First-principles data

Task: estimate the r²SCAN result for the (130) surface plane of CuYBaTe3 (Cmcm, orthorhombic).
Answer: E_vac − E_VBM 4.2 eV

Task: estimate the r2SCAN, from the optical spectrum result for Nd6Zn5 (Immm).
Answer: Drude plasma energy ħω_p 2.89 eV

Q: What does MPB, on r2SCAN with the gap of HSE06 give for Nb2Ca3O8 (R-3m, rhombohedral)?
A: The minimum wavelength for anomalous GVD in a waveguide is 609 nm.

Q: What does G₀W₀@r2SCAN, before the exciton give for ZnMgSe2 (P-4m2, tetragonal)?
A: The one-shot GW bandgap before subtracting the exciton binding energy is 3.54 eV.

Task: estimate the r²SCAN result for the (112) surface plane of Ni7Li3P4 (C2/m, monoclinic) (ISPIN = 1).
Answer: surface energy σ 1.4 J/m²

Q: What does r2SCAN+rVV10 give for Sc2MgTe4 (C2/m, monoclinic)?
A: The ΔHf is -1.3 eV per atom.

Q: What does AMSET (on r2SCAN's bands) give for SnSr2O4 (P4_2/ncm, tetragonal)?
A: The μn (photodiode) is 56.5 cm²/(V s) and the hole drift mobility in the photodiode is 2.1 cm²/(V s).

Task: estimate the r²SCAN result for MnLiCl3 (C2/m, monoclinic).
Answer: net magnetic moment μ 0.0 μB/atom

Task: estimate the r²SCAN result for HgMg3Li (Cmcm, orthorhombic).
Answer: second-highest principal plasma energy divided by the highest 0.97, planar-surface αs 29 %, visible light transmission (VLT) at 200 nm film thickness 0.00 %, negative of the ratio of the real to the imaginary part of the permittivity at 555 nm 0.77, R at 555 nm 73 % and reflectivity difference ΔR between polarisations at λ = 555 nm 8 points

Q: What does r2SCAN with the coupling to phonons give for V2NbC2 (R-3m, rhombohedral)?
A: The Sommerfeld coefficient γ (r2SCAN, SOC-corrected where applicable) is 8.16 mJ/(mol K²).

Q: What does r²SCAN give for the (01-18) surface of Hf4C3N (R-3m)?
A: The surface energy σ is 1.8 J/m².

Q: What does r2SCAN+rVV10 give for Bi2Sr3O (Cmcm, orthorhombic)?
A: The modulus of rigidity (G) is 23 GPa and the tensile modulus is 59 GPa.

Task: estimate the r2SCAN, with HSE06's ε∞ result for ScGd3O6 (Cmc2_1, orthorhombic).
Answer: highest optical phonon frequency for q → 0 including the nonanalytic term 684 cm-1 and static birefringence 0.38

Task: estimate the r²SCAN result for InScN2 (Pmc2_1, orthorhombic).
Answer: bulk modulus B0 142 GPa

Q: What does r2SCAN, with independent particles give for TiCoGa (P-62m)?
A: The extinction coefficient k of the film at 248 nm is 2.34 and the film n at 248 nm is 1.78.

Q: What does r2SCAN+rVV10 give for the (2-10) surface plane of SnIn5Sb3Te (P1, triclinic)?
A: The surface energy σ is 0.5 J/m².